Calculated properties

We ran LAK on Sn3Bi6Te11Se (space group Cm) (remark: doubtful: it includes the strain energy of another functional's geometry) and found that its E_form is -0.1 eV atom⁻¹.
When Cs2CuAuC4 (space group P4/mmm) is calculated with r²SCAN, the E_form is 0.1 eV atom⁻¹.
When Ta4NbGa3 (space group I4/mmm) is calculated with MACE-MPA-0 (machine-learned potential), the E_form is -0.1 eV atom⁻¹.
We ran MACE-MPA-0 (machine-learned potential) on Zr4TiCrN6 (space group C2/m) and found that its E_form is -1.4 eV atom⁻¹.
When AuCuSb (space group F-43m) is calculated with MS2, the E_form is 0.0 eV atom⁻¹.
When Rb2K2Cd2SnSi (space group Amm2) is calculated with r²SCAN, the E_form is -0.2 eV atom⁻¹.
We ran r²SCAN on Y2InGa2As5 (space group I4mm) and found that its E_form is -0.7 eV atom⁻¹.
When CsZnInCl6 (space group P312) is calculated with SevenNet-0 (machine-learned potential), the E_form is -1.4 eV atom⁻¹.
When Zr5In (space group Cmmm) is calculated with vdW-DF-C09 (remark: doubtful: it includes the strain energy of another functional's geometry), the E_form is -0.2 eV atom⁻¹.
When Sc3Au2Zn2Sn2 (space group Cm) is calculated with GGA-PBEsol, the E_form is -0.6 eV atom⁻¹.
We ran r²SCAN on Cu3Sn2Sb (space group P4/mmm) and found that its E_form is 0.3 eV atom⁻¹.
We ran r2SCAN+D3(BJ) on MgCu2F12 (space group P-4m2) (remark: doubtful) and found that its E_form is -1.4 eV atom⁻¹.
When Ca2MnS3 (space group C2/m) is calculated with PET-OMat-S (machine-learned potential), the E_form is -1.6 eV atom⁻¹.
We ran SCAN on VTaMoIr (space group F-43m) (remark: doubtful: it includes the strain energy of another functional's geometry) and found that its E_form is -0.5 eV atom⁻¹.
When KAlTe2 (space group P4_2/m) is calculated with r²SCAN, the E_form is -0.9 eV atom⁻¹.
When TiNi4S4 (space group I-42m) is calculated with DFT-LDA, the E_form is -0.7 eV atom⁻¹.